Calculated properties

r2SCAN gives YNiZn (21-30) in P-62m (without spin polarization) a γ_surf of 1.40 J/m^2.
r2SCAN gives the (110) surface of MnPdO4 in Cmmm a γ_surf of 1.51 J/m^2.
PBEsol gives Zr3AlO (100) in Pm-3m a γ_surf of 1.47 J/m^2.
r2SCAN predicts that BaPd2S4 (100) in P2_1/m has a γ_surf of 0.70 J/m^2.
r2SCAN+rVV10 gives InGeS3 (0001) in R-3 a γ_surf of 0.15 J/m^2.
r2SCAN predicts that the (111) surface of MgAg2Sn in Fm-3m (remark: perhaps lowered by a distortion) has a γ_surf of 0.53 J/m^2.
r2SCAN+rVV10 gives Rb2PtAs2 (110) in Cmcm a γ_surf of 0.33 J/m^2.
r2SCAN predicts that K2SiN2 (110) in Ibam has a γ_surf of 0.31 J/m^2.